First-principles data

[AM05] FeAlGe (P4/nmm), (001) surface, 16.4 Å film: WF = 3.75 eV
[DFT-r2SCAN] CuZn2Al, thin (100)-oriented layer, ~9 Å thick, indexed on the ordered crystal's axes, outermost Al replaced by Au: WF = 4.78 eV
[SCAN+rVV10] Sc4Al3N7 (Cm, monoclinic), C at the N position (CN) (site 4 of 7), 1 out of 21 (remark: doubtful: it includes the strain energy of another functional's geometry): substitution energy = 4.53 eV
[DFT-HSE06] Rh3Al4 (R-3m, rhombohedral), neutral Al vacancy (VAl) (13-fold site), in the rhodium-rich limit, using a cell of 28 atoms (remark: doubtful: it includes the strain energy of another functional's geometry): defect formation energy = 1.68 eV
[DFT-PBEsol] vesignieite BaH2Cu3V2O10 (C2/m, monoclinic), P at the O position (P_O) (site 1 of 4), 1 out of 20 (remark: not the ground state; doubtful: two programs disagree under PBEsol): electronic density of states near the Fermi level (within about 0.4 eV) = 0.199 states/eV per atom, spin polarization around the Fermi energy = -27.25 %, net spin magnetization integrated over the cell = 2.99 μB, largest single-site spin moment (m_max) = 0.566 μB
[HISS] Sr5AgZn4(101) slab (P4/mmm, tetragonal), 14.9 Å thick film (remark: doubtful: it includes the strain energy of another functional's geometry): surface energy per unit area = 0.67 J/m²
[DFT-HSE06] magnesium orthosilicate (P-3m1, trigonal), Sn at the Si position (SnSi), 1 out of 6 (remark: doubtful: it includes the strain energy of another functional's geometry): substitution energy = 5.33 eV
[DFT-HSE06] MgLu2TiO6(010) slab (P21/c, monoclinic), 11.1 Å thick film: surface energy per unit area = 1.36 J/m²